Calculated properties

The reaction SiH2Cl* + H* → SiH2* + HCl(g) (elimination from an adsorbed fragment; the group's Cl leaves with the other site's H, and its Si atom bonds to that site) at neighbouring atoms of two dimers in one row (Si-SiH2Cl and Si-H) on Si(001)-(2×1) with all other surface sites capped by H (2.36 nm² surface cell) was studied in HSE06-D3(BJ)//r2SCAN+rVV10 (remark: not checked against measurements), where its activation barrier (from the start of the path) equals 2.92 eV, its reverse barrier (from the adsorbed products) equals 1.07 eV and its overall barrier (largest rise from any state to a later one, desorption included) equals 2.92 eV.

The reaction O-H* + Hf(NEtMe)4 → O-Hf(NEtMe)3* + HNEtMe (first ligand exchange) on amorphous SiO2 with 4.1 OH per nm² (1.45 nm² cell) was studied in r2SCAN+rVV10 (remark: this method missed its lab check on barriers; a barrierless path may exist; a lower path may exist; one patch of a glass that a learned potential made), where its activation barrier (from the adsorbed state) equals 0.15 eV, its transition-state energy (relative to the separated reactants) equals -1.33 eV, its reverse barrier (from the adsorbed products) equals 1.11 eV and its overall barrier (largest rise from any state to a later one, desorption included) equals 0.38 eV.

Within optB88-vdW//r2SCAN+rVV10, the reaction O-H* + Hf(NMe2)4 → O-Hf(NMe2)3* + HNMe2 (Hf(NMe2)4 = tetrakis(dimethylamido)hafnium) at a full inhibitor layer of trimethoxy(propyl)silane (bound by Si(nPr)(OMe)3 + H* → SiC5H13O2* + CH4O; 2.0 per nm²) on a-WO3 with 4.1 OH/nm² (W native oxide model) (1.46 nm² supercell) (remark: not checked against measurements; from a constrained structure, not a true saddle; its electronic state is in doubt; one patch of a glass that a learned potential made) is found to have an activation barrier (from the adsorbed state) of 1.15 eV.

Within r2SCAN+rVV10, the etch step (*Si)SiF3 + HF(g) → *SiH + SiF4(g) (HF breaking the last Si-Si back bond; once the site has reacted with 2 HF) on Si0.5Ge0.5(100)(2×1) with one H per dimer atom (initial coordination shell of one Si at the site: 3 F at 1.58, 1.59 and 1.59 Å, 1 Si at 2.33 Å, supercell area 1.22 nm²) (remark: this method missed its lab check on barriers; one random arrangement of the alloy) is found to have an activation barrier (from the adsorbed state) of 1.49 eV, a transition-state energy (relative to the separated reactants) of 1.18 eV and a reverse barrier (from the adsorbed products) of 2.99 eV.

Within RPBE//r2SCAN+rVV10, the reaction Si2H6(g) → Si2H5* + H* (dissociative adsorption) at the two atoms of one dimer (bare Ge and bare Ge) on clean Ge(001)-2×1 at an in-plane strain of +1.5% (2.64 nm² surface cell) (remark: r2SCAN+rVV10 missed its lab check on barriers) is found to have an activation barrier (from the adsorbed state) of 0.30 eV, a transition-state energy (relative to the separated reactants) of 0.67 eV, a reverse barrier of 1.46 eV and an overall barrier (largest rise from any state to a later one) of 0.67 eV.

The reaction [C2H6N]* + Mo(C6H6)2 → [C2H6N]Mo(C6H6)* + C6H6 at a full inhibitor layer of bis(dimethylamino)dimethylsilane (bound by SiMe2(NMe2)2 → SiC4H12N* + C2H6N*; 1.1 per nm²), less one molecule per cell, on TiN (100), bare (1.78 nm² supercell) was studied in optB88-vdW//r2SCAN+rVV10 (remark: not checked against measurements; from a constrained structure, not a true saddle; its electronic state is in doubt), where its activation barrier (from the adsorbed state) equals 2.37 eV.

The reaction N-SiCl3* + NH3 → N-SiCl2(NH2)* + HCl (co-reactant's ligand exchange; following N-H* + SiCl4 → N-SiCl3* + HCl; the grafted Si is bonded to one NH of the surface) on β-Si3N4(0001) substrate with reactive-site densities of 6.0 NH2/nm² and 6.0 NH/nm² (1.50 nm² surface cell) was studied in r2SCAN+rVV10 (remark: this method missed its lab check on barriers), where its activation barrier (from the adsorbed state) equals 0.50 eV, its transition-state energy (relative to the separated reactants) equals 0.13 eV, its reverse barrier (from the adsorbed products) equals 0.98 eV and its overall barrier (largest rise from any state to a later one, desorption included) equals 1.14 eV.

The reaction Hacac → acac* + H* (by O-H scission; Hacac = acetylacetone (enol)) on amorphous Al2O3 surface bearing 7.2 OH groups per nm² (1.11 nm² supercell) was studied in rev-vdW-DF2//r2SCAN+rVV10 (remark: r2SCAN+rVV10 missed its lab check on barriers; a lower path may exist; one patch of a glass that a learned potential made; the slab has a lower form), where its activation barrier (from the adsorbed state) equals 0.98 eV and its transition-state energy (relative to the separated reactants) equals -0.30 eV.